DFT results

Crystal & Space group & System & Functional & Average distance between the defect Mg atom and 4 neighboring N atoms [Å] & net μ$_{spin}$ [Bohr magnetons] \\
\hline
wurtzite GaN & P6$_{3}$mc & pair made of a substitutional indium impurity at the gallium site and a substitutional magnesium impurity at the gallium site, Cs geometry, charge q = -1 & r2SCAN & 2.026 & 0 \\